DFT results

formula	symmetry	system	theory	remark	work function [eV]
MnP	Pnma	(1 0 0)-oriented surface, film thickness 7.7 Å	DFT-PBEsol	-	4.91
HfTi2N3	Immm	(0 0 1)-oriented surface, film thickness 13.7 Å	DFT-PBE	-	3.22
tetragonal SnP	-	(1 0 0)-oriented surface, film thickness 11.6 Å	DFT-PBE	-	4.75
BaSi	-	(100)-oriented film, ~7 Å thick, outermost Ba replaced by La	vdW-DF-cx	-	3.01
Ta	-	(110)-oriented film, ~9 Å thick, outermost Ta replaced by Ti	DFT-PBEsol	-	3.90
CuSnO2	P4mm	two-dimensional structure, 1 ML	PBE+D3	doubtful	5.15
SiO2	-	(110)-oriented film, ~12 Å thick, outermost O replaced by S	DFT-PBEsol	-	3.93
HfMnGe	P-62m	(10-10)-oriented surface, film thickness 11.3 Å	DFT (r2SCAN)	doubtful	3.66
Fe4Co	C2/m	(100) surface, 6.9 Å film	DFT (LDA)	doubtful	4.61
ordered Ta0.5Nb0.5P	Imm2	(1 0 0)-oriented surface, film thickness 5.0 Å	DFT-PBE	-	4.54
TaNbO2S2	Cm	sheet, 2 layers	PBE+D3(BJ)	-	6.08
PbSi2Ge3	Imm2	(0 1 0)-oriented surface, film thickness 6.1 Å	DFT-PBE	-	4.52